Q: What does optB88-vdW//r²SCAN+rVV10 give for H2O adsorbed on a full inhibitor layer of 1,3-dimethylimidazol-2-ylidene (bound by IMe → C5H7N2* + ½ H2; 3.4 per nm²) on clean W(110) (supercell area of 1.48 nm²) (remark: r2SCAN+rVV10 missed its lab check on layers' densities and losses)?
A: The E_ads of the molecule (negative = bound) is -0.38 eV.

Task: estimate the r²SCAN+rVV10 result for bis(ethylcyclopentadienyl)ruthenium adsorbed on a full inhibitor layer of imidazole (bound by imidazole → C3H3N2* + ½ H2; 3.9 per nm²) on bare TiN(100) surface (supercell area of 1.78 nm²) (remark: not checked against measurements).
Answer: E_ads of the molecule (negative = bound) -0.90 eV

Task: estimate the transition-state theory on r²SCAN+rVV10 result for the reaction O-H* + MoCl5 → O-MoCl4* + HCl at a full inhibitor layer of (dimethylamino)dimethyl(octyl)silane (bound by SiMe2(nOct)(NMe2) + H* → SiC10H23* + C2H7N; 2.8 per nm²) on amorphous SiO2 with 4.1 OH per 100 Å² of surface (1.45 nm² surface unit cell, gas-phase pressure of 10 Pa) (remark: not checked against measurements; a higher saddle may lie on the way; an unconfirmed saddle; one patch of a glass that a learned potential made; the slab has a lower form; with estimated vibrations).
Answer: log10(ν / s⁻¹) of the reaction out of the adsorbed state at 400 °C 12.2 and log10 of the rate constant from the adsorbed state in s⁻¹ at 400 °C -12.2

Q: What does transition-state theory on optB88-vdW//r²SCAN+rVV10 give for the reaction [C6H6N]* + Si2Cl6 → Cl* + [C6H6N]Si(SiCl3)Cl2 at a full inhibitor layer of aniline (bound by aniline → C6H6N* + ½ H2; 5.4 per nm²), less one molecule per cell, on bare Cu(111) (1.48 nm² cell, gas at 10 Pa) (remark: not checked against measurements; a higher saddle may lie on the way; a lower path may exist; from a constrained structure, not a true saddle; the top may be a constrained point on the way into the layer; with estimated vibrations)?
A: The log10 of the rate constant from the adsorbed state in s⁻¹ at 400 °C is -6.5.

Task: estimate the optB88-vdW//r²SCAN+rVV10 result for H2O adsorbed on a full inhibitor layer of iodoethane (bound by EtI → C2H5* + I*; 1.7 per nm²) on amorphous HfO2 with 6.7 OH per 100 Å² of surface (supercell area of 1.19 nm²) (remark: r2SCAN+rVV10 missed its lab check on layers' densities and losses; one patch of a glass that a learned potential made).
Answer: E_ads of the molecule (negative = bound) -0.71 eV

Task: estimate the transition-state theory on rev-vdW-DF2//r²SCAN+rVV10 result for HfCl4 adsorbed on a full inhibitor layer of p-toluidine (bound by toluidine → C7H8N* + ½ H2; 1.9 per nm²) on clean Ru(0001) (supercell area of 1.57 nm²) (remark: not checked against measurements; with estimated vibrations).
Answer: Arrhenius Ea for molecular desorption at 250 °C 0.81 eV, common logarithm of k_des in s⁻¹ for the molecularly adsorbed species leaving intact at 150 °C 7.9, common logarithm of k_des in s⁻¹ for the molecularly adsorbed species leaving intact at 250 °C 9.8 and common logarithm of k_des in s⁻¹ for the molecularly adsorbed species leaving intact at 350 °C 11.0

Q: What does transition-state theory on optB88-vdW//r²SCAN+rVV10 give for tetrakis(ethylmethylamido)hafnium adsorbed on hydroxylated wz-ZnO(0001) slab with a bridging OH surface density of 5.6 nm⁻² (1.08 nm² surface unit cell, gas-phase pressure of 10 Pa) (remark: not checked against measurements; includes a rearrangement of the surface; the polar slab has an unscreened field)?
A: The log10 θeq of the intact molecule at 250 °C, neglecting reactions is 0.0.

Q: What does r²SCAN+rVV10 give for the reaction RuCpEt(CO)2 → RuC9H10O2* (in which its C bonds to the surface's N; RuCpEt(CO)2 = dicarbonyl(cyclopentadienyl)(ethyl)ruthenium) on bare cubic TaN(100), distorted (1.54 nm² cell) (remark: not checked against measurements; a structure isn't fully relaxed; the ideal slab's distortion is peculiar to this cell)?
A: The reaction energy from the separated reactants to the adsorbed products, with the surface annealed is -2.90 eV.